DFT-LDA run on HfTiSe2Te2 (space group P3m1), +2% biaxial strain in the (0001) plane finished: density of states within about 0.2 eV of the Fermi energy = 0.379 states/eV per atom, elastic strain energy = 6.376 meV atom⁻¹, average in-plane normal stress (+ tensile, − compressive) = 2.060 GPa
DFT (r2SCAN) run on GaZnScMg (space group Pmmm) finished: density of states within about 0.2 eV of the Fermi energy = 0.337 states/eV per atom, Fermi-surface average of vF = 7.157 10⁵ m/s
DFT (r2SCAN) run on PdLaSi (space group P-6m2), -2.4% uniaxial strain along [1-100] finished: density of states within about 0.2 eV of the Fermi energy = 0.638 states/eV per atom, Fermi-surface average of vF = 4.393 10⁵ m/s, elastic strain energy = 3.282 meV atom⁻¹, longitudinal stress in uniaxial tension (+) or compression (−) = -1.981 GPa
vdW-DF-cx run on HfPdAgAl (space group F-43m), on the lattice of HfPdAgIn finished: density of states within about 0.2 eV of the Fermi energy = 0.425 states/eV per atom, Fermi-surface average of vF = 5.184 10⁵ m/s
r²SCAN+SOC run on PtRh3Mo4 (space group Cmm2) finished: density of states within about 0.2 eV of the Fermi energy = 0.607 states/eV per atom
hybrid DFT (HSE06) run on CoPt2Cu (space group P4/mmm) finished: density of states within about 0.2 eV of the Fermi energy = 0.343 states/eV per atom, spin polarisation near the Fermi level = -26.29 %, G_VRH = 64.81 GPa, polycrystalline Young's modulus (Hill) = 174.1 GPa, C11 = 320.5 GPa, C12 = 85.57 GPa
DFT (PBEsol) run on ZnLi3 (space group P4/mmm) finished: density of states within about 0.2 eV of the Fermi energy = 0.429 states/eV per atom, orientationally averaged unscreened plasma frequency = 6.763 eV, Drude plasma frequency for light polarized in the basal plane = 7.059 eV, c-axis Drude plasma frequency = 6.130 eV, ρ0λ averaged over transport directions = 9.547 10⁻¹⁶ Ω m², (ρλ)_ab = 8.959 10⁻¹⁶ Ω m²
r²SCAN+SOC run on Sn2CdPbSb4 (space group I-4) finished: density of states within about 0.2 eV of the Fermi energy = 0.342 states/eV per atom
r²SCAN+D3(BJ)+SOC run on Cu2SiSe3 (space group Imm2) finished: density of states within about 0.2 eV of the Fermi energy = 0.068 states/eV per atom
OFR2 run on ZnRuLa (space group P-6m2) finished: density of states within about 0.2 eV of the Fermi energy = 0.601 states/eV per atom
DFT (PBEsol) run on MoTiSiGe3 (space group C2), -1.5% biaxial strain in the (010) plane finished: density of states within about 0.2 eV of the Fermi energy = 0.437 states/eV per atom, average in-plane normal stress (+ tensile, − compressive) = -5.814 GPa
r²SCAN+SOC run on Ir3Ru3W2 (space group Amm2) finished: density of states within about 0.2 eV of the Fermi energy = 0.476 states/eV per atom